DFT results

We ran PBEsol on the band of the Hf-Cl stretch of Cl bonded to Hf (one mode per cell) at the reacting site after the step Hf-O-H* + HfCl4 → Hf-O-HfCl3* + HCl (earlier: HfCl4 binds at O-H and loses Cl as HCl, then H2O replaces the grafted group's Cl with OH, releasing HCl (three times)) on α-cristobalite SiO2(101) surface with 4.9 single silanol groups per nm² (in-plane cell area of 1.6 nm²) (remark: not checked against measurements; the product may have lower forms; less sure, as it couples to atoms that were held; rough, from few k-points) and found that its per-cell infrared absorption intensity summed over x and y in the surface plane is 85 km/mol.